DFT results

formula, system, functional, vacuum work function [eV]
CaMgY2, "(110)-oriented film, thickness ≈ 8 Å, indices referred to the ordered cell, Na substituted for the outermost Ca", HSE06 hybrid DFT, 3.16